HSE06+D3 run on ordered MgBr0.5I1.5 (space group Pm), -3% uniaxial strain along [010] finished: a-axis length = 7.013 Å, b lattice parameter = 3.962 Å, c-axis lattice parameter = 7.104 Å, theoretical density = 4.285 g/cc, mean nearest-neighbour (NN) spacing = 2.791 Å, minimum first-shell distance around Mg = 2.695 Å